{"compound": "GaP", "system": "Cd-Zn pair (Cd_{Ga}–Zn_{Ga}), charge -1, spin 1/2, about Cs symmetry, nucleus: P with 2 Ga at 2.31 Å, 1 Zn at 2.36 Å and 1 Cd at 2.55 Å, with the most spin", "method": "PBEsol on HSE06 geometries", "remark": "the isotropic part lacks core polarization; in a test radical the isotropic part was over 25% off the all-electron value", "isotropic ³¹P hyperfine coupling constant [MHz]": 49.5, "axial hyperfine parameter b of phosphorus-31 (with A∥ = a + 2b) [MHz]": 74.1}
{"compound": "InP", "system": "Ga incorporated on the P sublattice, charge +3, spin 1/2, about Cs symmetry, nucleus: P with 4 In at 2.56 to 2.59 Å, 3.21 Å from the atom with the most spin, mean of 2 alike", "method": "PBEsol on HSE06 geometries", "remark": "this charge is never the stable one; the isotropic part lacks core polarization; in a test radical the isotropic part was over 25% off the all-electron value", "isotropic ³¹P hyperfine coupling constant [MHz]": 113, "axial hyperfine parameter b of phosphorus-31 (with A∥ = a + 2b) [MHz]": 25.4}